Computed values

1. W deposited on CdZnTe2(001): r2SCAN with HSE06 band edges (remark: this method failed a lab check: a barrier's change between two contacts on one III–V crystal; this method failed a lab check: a barrier's change between two nitrides or other such compounds on Si or Ge) n-type barrier height 1.00 eV, p-type barrier height 0.474 eV
2. tetragonal Mo2N(001) on cubic CdS(100): r2SCAN+rVV10 with HSE06 band edges (remark: this method failed a lab check: a barrier's change between two metals on one substrate) n-type barrier height 0.451 eV, p-type barrier height 1.66 eV
3. SiO0.44N1.04/GaN interface: r2SCAN with hybrid band edges (remark: a learned potential made the glass; this method failed a lab check: barrier for electrons) conduction band discontinuity (insulator relative to the semiconductor) 2.56 eV
4. orthorhombic ZrSi2(021) on rhombohedral BiI3(01-12): r2SCAN+rVV10 with HSE06 band edges (remark: this method failed a lab check: a barrier's change between two metals on one substrate) n-type barrier height 0.305 eV, p-type barrier height 1.70 eV
5. cubic LaMg2(100) on tetragonal Cu2WS4(001): r2SCAN+rVV10 with HSE06 band edges (remark: this method failed a lab check: a barrier's change between two metals on one substrate) n-type barrier height 0.491 eV, p-type barrier height 1.81 eV
6. Tl(0001)/MgTiO3(10−14) (ilmenite type) interface: r2SCAN+rVV10 with HSE06 band edges n-type barrier height 0.847 eV
7. hexagonal NbAu2(10-11) on cubic CaO(100): r2SCAN+rVV10 with HSE06 band edges (remark: this method failed a lab check: a barrier's change between two metals on one substrate) n-type barrier height 2.09 eV, p-type barrier height 3.23 eV
8. P42/mnm Ti2N(210) on P4/nmm PrOI(001): r2SCAN+rVV10 with HSE06 band edges (remark: this method failed a lab check: a barrier's change between two metals on one substrate; 4f levels left out) n-type barrier height 0.893 eV, p-type barrier height 3.43 eV
9. tetragonal IrO2(100) on orthorhombic NdRhO3(100): r2SCAN+rVV10 with HSE06 band edges (remark: this method failed a lab check: a barrier's change between two metals on one substrate; 4f levels left out) n-type barrier height 0.450 eV, p-type barrier height 1.81 eV
10. cubic Pd(100) on hexagonal YInO3(10-10): r2SCAN+rVV10 with HSE06 band edges (remark: this method failed a lab check: a barrier's change between two metals on one substrate) n-type barrier height 1.18 eV, p-type barrier height 2.39 eV
11. rhombohedral Bi(01-12) on cubic AgI(110), lattice match 3: r2SCAN+rVV10 with HSE06 band edges (remark: this method failed a lab check: a barrier's change between two metals on one substrate) n-type barrier height 1.13 eV, p-type barrier height 1.15 eV
12. cubic TiRu(100) on trigonal CaMg2Bi2(10-11): r2SCAN+rVV10 with HSE06 band edges (remark: this method failed a lab check: a barrier's change between two metals on one substrate) n-type barrier height 0.358 eV
13. monolayer MoTe2 contacted by Au(100): r2SCAN+rVV10 with HSE06 band edges (remark: this method failed a lab check: a barrier's change between two contacts, against spectra) n-type barrier height 0.676 eV, p-type barrier height 0.700 eV
14. hexagonal SrPd5(0001) on rhombohedral LaAlO3(0001): r2SCAN+rVV10 with HSE06 band edges (remark: this method failed a lab check: a barrier's change between two metals on one substrate) n-type barrier height 2.16 eV, p-type barrier height 3.09 eV
15. I4/mmm VNi3(112) on P-3m1 SnS2(0001): r2SCAN+rVV10 with HSE06 band edges (remark: this method failed a lab check: a barrier's change between two metals on one substrate) n-type barrier height 0.774 eV, p-type barrier height 1.51 eV
16. cubic TaC(100) on cubic CaO(100): r2SCAN+rVV10 with HSE06 band edges (remark: this method failed a lab check: a barrier's change between two metals on one substrate) n-type barrier height 1.56 eV, p-type barrier height 3.75 eV
17. monolayer MoSi2N4 contacted by TiN(100): r2SCAN+rVV10 with HSE06 band edges (remark: this method failed a lab check: a barrier's change between two contacts, against spectra) n-type barrier height -0.0223 eV, p-type barrier height 2.40 eV
18. tetragonal W2B(101) on cubic NaI(100): r2SCAN+rVV10 with HSE06 band edges (remark: this method failed a lab check: a barrier's change between two metals on one substrate) n-type barrier height 1.33 eV, p-type barrier height 3.14 eV
19. cubic Au(110) on cubic Sc4C3(110): r2SCAN+rVV10 with HSE06 band edges (remark: this method failed a lab check: a barrier's change between two metals on one substrate) n-type barrier height 0.993 eV, p-type barrier height -0.0239 eV
20. Rh(001)/MgF2(110) (rutile type) interface: r2SCAN+rVV10 with HSE06 band edges n-type barrier height 3.21 eV
21. I4/mcm Mo5Si3(110) on Cmc21 BaMgF4(010): r2SCAN+rVV10 with HSE06 band edges (remark: this method failed a lab check: a barrier's change between two metals on one substrate) n-type barrier height 2.81 eV, p-type barrier height 6.65 eV
22. cubic Ni(100) on orthorhombic Ba3GeO(010): r2SCAN+rVV10 with HSE06 band edges (remark: this method failed a lab check: a barrier's change between two metals on one substrate) n-type barrier height 1.01 eV, p-type barrier height -0.429 eV
23. cubic NiAl(110) on rhombohedral NaHF2(01-12): r2SCAN+rVV10 with HSE06 band edges (remark: this method failed a lab check: a barrier's change between two metals on one substrate) n-type barrier height 3.10 eV, p-type barrier height 6.31 eV
24. cubic Ta(110) on rhombohedral AlF3(10-14), lattice match 2: r2SCAN+rVV10 with HSE06 band edges (remark: this method failed a lab check: a barrier's change between two metals on one substrate) n-type barrier height 3.67 eV, p-type barrier height 7.08 eV
25. trigonal Ag2F(10-10) on rhombohedral CuGaO2(01-12): r2SCAN+rVV10 with HSE06 band edges (remark: this method failed a lab check: a barrier's change between two metals on one substrate) n-type barrier height 1.55 eV, p-type barrier height 0.894 eV
26. cubic LaRh2(110) on cubic Li2S(110), lattice match 2: r2SCAN+rVV10 with HSE06 band edges (remark: this method failed a lab check: a barrier's change between two metals on one substrate) n-type barrier height 1.58 eV, p-type barrier height 2.74 eV
27. P63/mmc Mg(0001) on R-3m RbSmO2(0001): r2SCAN+rVV10 with HSE06 band edges (remark: this method failed a lab check: a barrier's change between two metals on one substrate; 4f levels left out) n-type barrier height 4.18 eV, p-type barrier height 0.703 eV
28. Pd(111)/HfO2(−111) (baddeleyite structure) interface: r2SCAN+rVV10 with HSE06 band edges n-type barrier height 2.63 eV
29. cubic YSb(100) on cubic K2PtCl6(100): r2SCAN+rVV10 with HSE06 band edges (remark: this method failed a lab check: a barrier's change between two metals on one substrate) n-type barrier height 0.479 eV, p-type barrier height 2.45 eV
30. Y3Si5 deposited on Ga2AsSb(001): r2SCAN with HSE06 band edges (remark: this method failed a lab check: a barrier's change between two contacts on one III–V crystal; this method failed a lab check: a barrier's change between two nitrides or other such compounds on Si or Ge) n-type barrier height -0.236 eV, p-type barrier height 0.647 eV
31. Cmcm SrSn(001) on F-43m CdS(110): r2SCAN+rVV10 with HSE06 band edges (remark: this method failed a lab check: a barrier's change between two metals on one substrate) n-type barrier height 0.675 eV, p-type barrier height 1.44 eV
32. hexagonal Ti(10-11) on orthorhombic NaAlF4(010): r2SCAN+rVV10 with HSE06 band edges (remark: this method failed a lab check: a barrier's change between two metals on one substrate) n-type barrier height 1.75 eV, p-type barrier height 7.55 eV